With r2SCAN on r2SCAN+rVV10 geometries, we obtain for a C atom (in C2H6AlO3; bonded to 2 H, O and Al) of the adsorbed product of the step O-AlMe2* + O3 → O-AlMe(CH2-OOOH)* (earlier: AlMe3 monomer binds at O-H and loses Me as CH4) on (101)-oriented α-cristobalite SiO2 with a single-silanol surface concentration of 4.9 × 10¹⁴ cm⁻² (surface coverage 0.61 nm⁻²) (remark: the product may have lower forms) a Q_Bader of C (ground state) of -0.21 e, an atoms-in-molecules (AIM) charge on C with the core vacancy present and its charge counted of -0.82 e and a Bader electrons gained by the adsorbate upon core-hole creation (overestimates the charge transfer) of 0.10. With r2SCAN on r2SCAN+rVV10 geometries, we obtain for a C atom (bonded to H and 2 C, and to Ru of the surface) of intact adsorbed acetylacetone (enol) on adsorbate-free Ru(0001) (surface coverage 0.99 nm⁻²) a Q_Bader of C (ground state) of -0.11 e, an atoms-in-molecules (AIM) charge on C with the core vacancy present and its charge counted of -1.23 e and a Bader electrons gained by the adsorbate upon core-hole creation (overestimates the charge transfer) of 0.81. With r2SCAN on r2SCAN+rVV10 geometries, we obtain for a C atom (bonded to 2 H, C and Si) of intact adsorbed Si(nPr)Cl3 on adsorbate-free Mo(110) (surface coverage 0.89 nm⁻²) (remark: at best metastable, as a reacted form is lower) a Q_Bader of C (ground state) of -0.83 e, an atoms-in-molecules (AIM) charge on C with the core vacancy present and its charge counted of -1.44 e and a Bader electrons gained by the adsorbate upon core-hole creation (overestimates the charge transfer) of 0.46.